{"compound": "Mn2Fe2Ni7Pt5", "space_group": "I-42m", "method": "PET-OMat-S (machine-learned potential)", "atomic volume [Å³ per atom]": 12.9}
{"compound": "LaSH", "space_group": "P4/nmm", "method": "r²SCAN", "atomic volume [Å³ per atom]": 18.2}
{"compound": "zirconium titanate", "space_group": "C2/m", "method": "GGA-PBEsol", "atomic volume [Å³ per atom]": 13.2}
{"compound": "HfMoO5", "space_group": "Pm", "method": "GGA-PBEsol", "atomic volume [Å³ per atom]": 13.5}
{"compound": "TiGeSi", "space_group": "F222", "method": "GGA-PBE", "atomic volume [Å³ per atom]": 15.2}
{"compound": "Ga2CS", "space_group": "R3m", "method": "GGA-PBE", "atomic volume [Å³ per atom]": 16.9}
{"compound": "B2 LiMg", "space_group": "Pm-3m", "method": "GGA-PBE", "atomic volume [Å³ per atom]": 20.2}
{"compound": "HfNb2CN2", "space_group": "P-3m1", "method": "GGA-PBEsol", "atomic volume [Å³ per atom]": 11.0}